Calculated properties

Q: What does PBEsol give for ordered ScIn0.5Ga0.5O3 (space group R3) ([1-100] axis strained uniaxially by +3%)?
A: The energy difference ΔE with respect to the unstrained lattice is 6.253 meV per atom and the applied uniaxial stress (σ > 0 for tension) is 5.851 GPa.

Q: What does PBE give for AuInO3 (space group C2/c) (-3% (010) biaxial strain)?
A: The energy difference ΔE with respect to the unstrained lattice is 16.46 meV per atom and the average in-plane stress (tensile positive) is -6.095 GPa.

Q: What does rigid-ion Morse (force field) give for ordered Ba0.5Sr0.5TiO3 (space group Pm) ((100) biaxial strain, ε_∥ = +1.6%, ε_⊥ = 0) (remark: doubtful)?
A: The energy difference ΔE with respect to the unstrained lattice is 6.893 meV per atom and the average in-plane stress (tensile positive) is 5.299 GPa.

Q: What does PET-OMat-S (machine-learned potential) give for Cd3SSeTe (space group P3m1) (+3% (0001) biaxial strain)?
A: The energy difference ΔE with respect to the unstrained lattice is 12.44 meV per atom and the average in-plane stress (tensile positive) is 2.105 GPa.

Q: What does MEAM (force field) give for MnFe2Ni3 (space group Pmmm) (-3.6% biaxial strain in the (100) plane)?
A: The energy difference ΔE with respect to the unstrained lattice is 31.45 meV per atom and the average in-plane stress (tensile positive) is -12.29 GPa.

Task: estimate the r2SCAN+D3(BJ) result for SiCl3 (space group C2/m) (strained +4.5% in shear between [010] and [100]).
Answer: energy difference ΔE with respect to the unstrained lattice 1.151 meV per atom and σ_shear 0.286 GPa

Task: estimate the PBEsol result for TlAl2CAs (space group P4mm) (+1% biaxial strain in the (001) plane).
Answer: energy difference ΔE with respect to the unstrained lattice 1.526 meV per atom and average in-plane stress (tensile positive) 1.243 GPa

Task: estimate the PW91 result for magnesium germanium nitride (space group P3m1) ([0001] axis strained uniaxially by -1.6%).
Answer: energy difference ΔE with respect to the unstrained lattice 2.424 meV per atom and applied uniaxial stress (σ > 0 for tension) -3.790 GPa

Q: What does r2SCAN give for IrCo3Si4 (space group R3) ([0001] axis strained uniaxially by +2%)?
A: The energy difference ΔE with respect to the unstrained lattice is 4.434 meV per atom and the applied uniaxial stress (σ > 0 for tension) is 6.133 GPa.

Task: estimate the MACE-MPA-0 (machine-learned potential) result for TaWC2 (space group C2/m) (strained +3% in shear between [001] and [010]).
Answer: energy difference ΔE with respect to the unstrained lattice 3.805 meV per atom and σ_shear 3.763 GPa

Task: estimate the PET-MAD-S 1.6 (machine-learned potential) result for HfTa2Nb3C6 (space group Cm) (-1.5% (100) biaxial strain).
Answer: energy difference ΔE with respect to the unstrained lattice 6.582 meV per atom and average in-plane stress (tensile positive) -6.233 GPa

Task: estimate the PBE+D3 result for tetragonal potassium hexabromostannate(IV) (+1.2% (001) biaxial strain).
Answer: energy difference ΔE with respect to the unstrained lattice 0.399 meV per atom and average in-plane stress (tensile positive) 0.179 GPa

Task: estimate the CHGNet 0.3.0+D3(BJ) (machine-learned potential) result for Cs4HFBr2 (space group Cmmm) (-3.6% (010) biaxial strain).
Answer: energy difference ΔE with respect to the unstrained lattice 9.230 meV per atom and average in-plane stress (tensile positive) -1.228 GPa

Task: estimate the PBE result for SnGe6Pb (space group Pm) (-2% biaxial strain in the (100) plane).
Answer: energy difference ΔE with respect to the unstrained lattice 8.165 meV per atom and average in-plane stress (tensile positive) -2.234 GPa

Q: What does PET-OMat-S+D3(BJ) (machine-learned potential) give for a two-dimensional crystal of Bi2Te2Se (+2% equibiaxial in-plane strain)?
A: The energy difference ΔE with respect to the unstrained lattice is 5.391 meV per atom and the avg. in-plane σ_2D (tension > 0) is 1.317 N/m.

Task: estimate the MACE-MPA-0 (machine-learned potential) result for YVO4 (space group I41/amd) (-1.5% uniaxial strain along [110]).
Answer: energy difference ΔE with respect to the unstrained lattice 0.653 meV per atom and applied uniaxial stress (σ > 0 for tension) -0.985 GPa

Task: estimate the SevenNet-l3i5 (machine-learned potential) result for manganese disulphide (space group Pnnm) (+4.5% (001) biaxial strain).
Answer: energy difference ΔE with respect to the unstrained lattice 27.68 meV per atom and average in-plane stress (tensile positive) 6.831 GPa

Task: estimate the CHGNet 0.3.0 (machine-learned potential) result for a sheet of BiInSe3 (-0.8% biaxial strain in its plane).
Answer: energy difference ΔE with respect to the unstrained lattice 0.270 meV per atom and avg. in-plane σ_2D (tension > 0) -0.208 N/m

Q: What does PBEsol give for YGe2NbO8 (space group I-4) (uniaxial ε_[100] = +2%, ε_⊥ = 0)?
A: The energy difference ΔE with respect to the unstrained lattice is 4.427 meV per atom and the applied uniaxial stress (σ > 0 for tension) is 7.206 GPa.

Q: What does PET-OMat-S (machine-learned potential) give for lead zirconium oxide (space group Amm2) (uniaxial ε_[010] = +2%, ε_⊥ = 0)?
A: The energy difference ΔE with respect to the unstrained lattice is 4.054 meV per atom and the applied uniaxial stress (σ > 0 for tension) is 4.205 GPa.

Task: estimate the MACE-MPA-0 (machine-learned potential) result for Zn2HfSnO6 (space group R3) (-1% (0001) biaxial strain).
Answer: energy difference ΔE with respect to the unstrained lattice 2.444 meV per atom and average in-plane stress (tensile positive) -3.277 GPa

Q: What does LDA give for ordered In0.5Ga0.5P0.75As0.25 (space group R3m) ([0001] axis strained uniaxially by +2%)?
A: The energy difference ΔE with respect to the unstrained lattice is 3.676 meV per atom and the applied uniaxial stress (σ > 0 for tension) is 2.563 GPa.

Task: estimate the PET-MAD-S 1.6 (machine-learned potential) result for PtRh2Ni3Al6 (space group Pmm2) (+3% (100) biaxial strain).
Answer: energy difference ΔE with respect to the unstrained lattice 12.93 meV per atom and average in-plane stress (tensile positive) 5.826 GPa

Q: What does PET-OMAD-S (machine-learned potential) give for potassium hafnium fluoride (space group C2/c) (+2% (001) biaxial strain)?
A: The energy difference ΔE with respect to the unstrained lattice is 2.640 meV per atom and the average in-plane stress (tensile positive) is 1.311 GPa.

Task: estimate the GFN1-xTB (tight binding) result for WMo3S4Se4 (space group P3m1) (+1.5% uniaxial strain along [11-20]) (remark: doubtful: it relaxed to a cell whose proportions differ from the given one's by over 8%).
Answer: energy difference ΔE with respect to the unstrained lattice 1.774 meV per atom and applied uniaxial stress (σ > 0 for tension) 2.018 GPa

Q: What does SevenNet-l3i5 (machine-learned potential) give for MgCdZnO3 (space group Cm) (+3% biaxial strain in the (001) plane)?
A: The energy difference ΔE with respect to the unstrained lattice is 10.02 meV per atom and the average in-plane stress (tensile positive) is 3.813 GPa.

Task: estimate the PBEsol result for MgSiO3 (space group Cm) (+1.5% biaxial strain in the (100) plane, other dimensions held).
Answer: energy difference ΔE with respect to the unstrained lattice 4.376 meV per atom and average in-plane stress (tensile positive) 4.994 GPa

Task: estimate the MACE-MPA-0 (machine-learned potential) result for muriate of potash (-2.4% (001) biaxial strain).
Answer: energy difference ΔE with respect to the unstrained lattice 4.700 meV per atom and average in-plane stress (tensile positive) -1.024 GPa

Q: What does LDA give for Hf2WTaO8 (space group Cmmm) ((001) biaxial strain, ε_∥ = -3%, ε_⊥ = 0) (remark: doubtful)?
A: The energy difference ΔE with respect to the unstrained lattice is 41.37 meV per atom.

Task: estimate the rSCAN result for ordered Ge0.5Si0.5O2 (space group I-4) (-2% (001) biaxial strain) (remark: doubtful: it includes the strain energy of another functional's geometry).
Answer: energy difference ΔE with respect to the unstrained lattice 1.944 meV per atom

Task: estimate the PBEsol result for ScBa2NbO6 (space group P4/mmm) (+4.5% (001) biaxial strain).
Answer: energy difference ΔE with respect to the unstrained lattice 52.52 meV per atom and average in-plane stress (tensile positive) 12.54 GPa

Task: estimate the PET-MAD-S 1.6 (machine-learned potential) result for ordered W0.75Mo0.25O3 (space group P4/mmm) (strained +2.25% in shear between [100] and [001]).
Answer: energy difference ΔE with respect to the unstrained lattice 1.368 meV per atom and σ_shear 1.430 GPa